Q: What does MACE-MPA-0 (machine-learned potential) give for Ba₂CaAl (P4mm, #99)?
A: The formation energy is -0.04 eV per atom.

Q: What does DFT-PBEsol give for CoNi₃Si₈ (Cmmm, #65)?
A: The formation energy is -0.51 eV per atom.

Q: What does DFT-HSE06 give for ScZrMo₄ (F4̄3m, #216)?
A: The formation energy is -0.04 eV per atom.

Task: estimate the DFT-HSE06 result for Y₄Zr₄Pb₃Sb (I4mm, #107).
Answer: formation energy -0.68 eV per atom

Task: estimate the PBEsol+D3(BJ) result for KAuSeS (Pmc2₁, #26) (remark: doubtful: it includes the strain energy of another functional's geometry).
Answer: formation energy -0.58 eV per atom

Q: What does DFT-PBEsol give for defect stannite ZnGa2Se4 (I-42m)?
A: The formation energy is -0.61 eV per atom.

Q: What does LAK give for Al₄GaNAs₄ (I4̄, #82) (remark: doubtful: it includes the strain energy of another functional's geometry)?
A: The formation energy is -0.62 eV per atom.

Task: estimate the PET-OMat-S (machine-learned potential) result for Sc₂SeS (P6₃/mmc, #194).
Answer: formation energy -1.79 eV per atom

Task: estimate the DFT-r2SCAN result for KInO₂ (P6₃/mmc, #194).
Answer: formation energy -1.81 eV per atom

Q: What does vdW-DF3-opt1 give for InAl₃N₃Sb (P3m1, #156)?
A: The formation energy is -0.62 eV per atom.

Q: What does N12 give for RhSn2 (Fm-3m)?
A: The formation energy is -0.49 eV per atom.

Task: estimate the DFT-PBEsol result for BaSeCl (Immm).
Answer: formation energy -2.02 eV per atom

Q: What does optPBE-vdW give for HfV₂O₄ (Imma, #74) (remark: doubtful: it includes the strain energy of another functional's geometry)?
A: The formation energy is -2.69 eV per atom.

Q: What does DFT-r2SCAN give for In₃GaSb₂As₆ (P3m1, #156)?
A: The formation energy is -0.09 eV per atom.

Q: What does DFT (LDA) give for Sn₅SiN₈ (Pm, #6) (remark: doubtful: it includes the strain energy of another functional's geometry)?
A: The formation energy is -0.14 eV per atom.

Task: estimate the SevenNet-l3i5 (machine-learned potential) result for ZnPtH₆ (R3̄, #148).
Answer: formation energy 0.07 eV per atom